compound & space group & system & theory & computed E$_{g}$ (direct) [eV] \\
\hline
BiScAl2O6 & P21/c & - & PW91 & 1.834 \\
Al$_{2}$NP & R3m, rhombohedral & uniaxial strain ∥ [1$\bar{1}$00]: +0.8% & HSE & 0.260 \\
Zn$_{2}$Sn$_{3}$O$_{8}$ & C2/m, monoclinic & pressure: 4.5 GPa & r²SCAN & 2.161 \\
ordered Mg$_{0.5}$Zn$_{0.5}$F$_{2}$ & Cmmm, orthorhombic & - & B3LYP & 7.495 \\